| Compound | Case | Functional | Remark | Result |
|---|---|---|---|---|
| splitting of CHCHCCCH* into CHCHC* + CHC* on the mixed cobalt/silicon-terminated CoSi(100) surface | - | rev-vdW-DF2 | not checked against measurements | ΔE of reaction with adsorbates at infinite separation 0.75 eV |
| MoO₂(NH₂)Cl₂(ad) → MoO₂(HCl)(NH)Cl(ad) step on the Mo/N termination of β-Mo₂N(001) | - | optB88-vdW//rev-vdW-DF2 | this method puts whole depositions too far uphill | ΔE of reaction with adsorbates at infinite separation 1.37 eV |
| H-terminated 4H-SiC(0001) (one H per surface Si atom) | reaction Si-H* + Ru(EtCp)2 → Si-Ru(EtCp)* + EtCpH (Ru(EtCp)2 = bis(ethylcyclopentadienyl)ruthenium), 0.98 nm² cell | HSE06-D3(BJ)//r2SCAN+rVV10 | not checked against measurements; on the hexagonally stacked one of this polytype's two terraces | net reaction energy with reactants and products at infinite separation 1.34 eV |
| H₂O* + Cl* -> HCl* + OH* step on the Si-terminated CoSi₂(111) slab | - | RPBE//rev-vdW-DF2 | not checked against measurements | ΔE of reaction with adsorbates at infinite separation 0.18 eV |
| H-covered Si(001)-2×1 | reaction SiHSiH3(g) + H* → SiH2(SiH3)* (insertion in a surface bond) at a surface Si atom, 2.36 nm² cell | ωB97M-V//r2SCAN+rVV10 | not checked against measurements; a structure isn't fully relaxed | energy of the product relative to the separated reactants -2.79 eV |
| Ti(0001) with a terrace Cl density of 0.8 per nm² | etch step *TiCl2 + *Cl → TiCl3(g) (the Ti is an adatom, and takes Cl from the terrace), 1.19 nm² cell | rev-vdW-DF2//r2SCAN+rVV10 | not checked against measurements; its electronic state is in doubt; r2SCAN+rVV10's magnetism here may be an artefact | reaction energy with the product kept adsorbed in its lowest-energy geometry found 0.34 eV |
| the reaction iPr-amd* + N2H4* → HiPr-amd* + NH2NH* on Cu(111) | HiPr-amd: N,N'-diisopropylacetamidine, iPr-amd: N,N'-diisopropylacetamidinate | optB88-vdW//rev-vdW-DF2 | not checked against measurements | ΔE of reaction with adsorbates at infinite separation -0.11 eV |
| CH₂C(O)CHC(CH)O* → CH₂C(O)CHC(C)O* + H* on Mo(321) | - | rev-vdW-DF2 | not checked against measurements | ΔE of reaction with adsorbates at infinite separation -0.62 eV |
| the reaction CH2CCH2* + O* → CH2CCH* + OH* on Ir(111) | - | RPBE//rev-vdW-DF2 | not checked against measurements | ΔE of reaction with adsorbates at infinite separation 0.10 eV |
| acac loss from adsorbed RhO(acac), giving RhO* + acac*, on Rh(211) | acac: acetylacetonate | r2SCAN+rVV10//rev-vdW-DF2 | this method puts whole depositions too far uphill; the slab's lower magnetic state isn't used | ΔE of reaction with adsorbates at infinite separation -0.17 eV |
| N₂H₄* dissociation to NH₂NH* + H* on NH/Ru(0001) with 9.8 NH species/nm² | 1.02 nm² cell | rev-vdW-DF2 | not checked against measurements; the layer rearranges into a higher form than its reference, and a lower one may exist | ΔE of reaction with adsorbates at infinite separation 0.44 eV |
| the reaction Ti(CH3)Cl2* → TiCl2* + CH3* on Si-terminated C49-TiSi2(021) (axes a < c < b) | - | r2SCAN+rVV10//rev-vdW-DF2 | this method puts whole depositions too far uphill; the surface itself rearranges | ΔE of reaction with adsorbates at infinite separation -0.74 eV |
| hydroxylated α-cristobalite SiO₂(101) with 4.9 single silanols per nm² | reaction O-SiH(NMe2)2* + H2O → O-SiH(NMe2)(OH)* + HNMe2 (co-reactant's ligand exchange; following O-H* + SiH(NMe2)3 → O-SiH(NMe2)2* + HNMe2; the grafted Si is bonded to one O of the surface), 1.63 nm² cell | HSE06-D3(BJ)//r2SCAN+rVV10 | not checked against measurements; other bonds change too | net reaction energy including product desorption, from separated reactants to separated products -0.38 eV |
| bare W(110) | reaction SiH2I2 → SiHI* + H* + I* (in which further bonds part too), 1.13 nm² cell | rev-vdW-DF2//r2SCAN+rVV10 | not checked against measurements; other bonds change too | ΔE_rxn (separated reactants → adsorbed products) -4.80 eV |
| amorphous Al₂O₃ surface bearing 7.2 OH groups per nm² | reaction C4H10O3P* + H2 → BuPO3H2 + H* at a full inhibitor layer of butylphosphonic acid (bound by BuPO3H2 + OH* → PC4H10O3* + H2O; 5.4 per nm²), 1.11 nm² cell | r2SCAN+rVV10 | this method missed its lab check on layers' densities and losses; one patch of a glass that a learned potential made; the reference surface relaxed to a lower form; the slab has a lower form | ΔE_rxn (separated reactants → adsorbed products) 1.65 eV |
| loss of one Cl atom from adsorbed Al(CH₃)ClF to the surface, forming Al(CH₃)F* and Cl*, on Al-terminated RuAl(100) | - | rev-vdW-DF2 | this method puts whole depositions too far uphill | ΔE of reaction with adsorbates at infinite separation 0.57 eV |